Simulation summary

The etch step (*O)3Si(OH) + HF(g) → (*O)3SiF + H2O(g) (HF replacing OH) on amorphous SiO2 with 4.1 OH per nm² (at a site where one Si atom starts bonded to O at 1.60, O at 1.63, O at 1.64, O at 1.64 Å, 1.45 nm² cell) was studied in rev-vdW-DF2//r²SCAN+rVV10 (remark: r2SCAN+rVV10 missed its lab check on barriers; one patch of a glass that a learned potential made; one site of one small amorphous model; the surface is metastable, as it has a lower form), where its intrinsic activation energy (relative to the adsorbed reactant) equals 1.21 eV, its transition state energy with respect to the separated reactants equals 0.69 eV and its reverse barrier height referenced to the adsorbed products equals 1.12 eV.
Within ωB97M-V//r²SCAN+rVV10, the reaction Si-H* + SiHCl3 → Si-Cl* + SiH2Cl2 on Si(100)-2×1:H, with a single H on every dimer atom (1.18 nm² supercell) (remark: r2SCAN+rVV10 missed its lab check on barriers) is found to have an Ea from the adsorbed state of 1.73 eV and an ETS relative to the separated reactants of 1.35 eV.
Within rev-vdW-DF2//r²SCAN+rVV10, the reaction N-SiH2(NEt2)* + N → N-SiH2(NEtCHMe)* + NH (hydrogen abstraction by a radical; following N-H* + SiH2(NEt2)2 → N-SiH2(NEt2)* + HNEt2; the grafted Si is bonded to one NH of the surface) on β-phase Si3N4(0001) at coverages of 6.0 NH2 nm⁻² and 6.0 NH nm⁻² (1.50 nm² supercell) (remark: not checked against measurements) is found to have an Ea (from the adsorbed state) of 0.27 eV, a TS energy relative to isolated reactants of 0.21 eV, a reverse activation barrier Ea,r with respect to the adsorbed products of 0.13 eV and a maximum rise in energy from any state to a later one on the full reaction and desorption profile of 0.34 eV.